[r²SCAN] complex of one oxygen vacancy and 2 additional fluorine atoms near the boundary between an amorphous Al2O3 film and bixbyite-phase In2O3(001), 7.3 Å into the bixbyite In2O3 from interface 1 (remark: one site in one model; not checked against measurements): binding energy (positive if bound) relative to 2 separate atoms of interstitial F 7.2 Å into the bixbyite In2O3 (Fermi level at the VBM of bixbyite In2O3) = 1.75 eV, binding energy (positive if bound) relative to 2 separate atoms of interstitial F 7.2 Å into the bixbyite In2O3 (Fermi level at mid-gap of bixbyite In2O3) = 3.99 eV, binding energy (positive if bound) relative to 2 separate atoms of interstitial F 7.2 Å into the bixbyite In2O3 (Fermi level at the CBM of bixbyite In2O3) = 3.99 eV